r2SCAN+rVV10 predicts that Gd at the Cd position (GdCd) in wurtzite CdS [P6₃mc, no. 186] has a Bader charge of the Gd atom (defect charge +1) of 1.93 e.